Calculations on MgZnF4 [I41/amd, no. 141] (under 7.5 GPa) with PBE+D3 yield an effective mass of electrons of 0.45 m_e.
With LDA, we obtain for CsMgCl3 [R-3m, no. 166] an effective mass of electrons of 0.41 m_e.